DFT results

crystal; space group; method; result
O2Y; P-1; DFT (r2SCAN); "B/G 2.28; P-wave velocity V_P 6.52 km s⁻¹; S-wave velocity V_S 3.43 km s⁻¹; average acoustic velocity 3.83 km s⁻¹; Debye temperature θ_D 479 K; glass limit of κ_lat 1.3 W/(m·K)"
Cu8O23Sr16; P-1; DFT (r2SCAN); bulk modulus 102 GPa
BiGeKS3; P21/m; r2SCAN+rVV10; "magnitude of the Bi quadrupole coupling constant 39.4 MHz; highest Bi NQR frequency 6.36 MHz; main component V_zz of the EFG tensor at Ge -11.4 ×10²¹ V/m²; EFG asymmetry parameter η at the Ge site 0.14; magnitude of the Ge quadrupole coupling constant 54.2 MHz; highest Ge NQR frequency 9.02 MHz"
Cl6Ga2HgRb2; P-1; r2SCAN+rVV10; "magnitude of the Ga quadrupole coupling constant 42.8 MHz; highest Ga NQR frequency 21.6 MHz"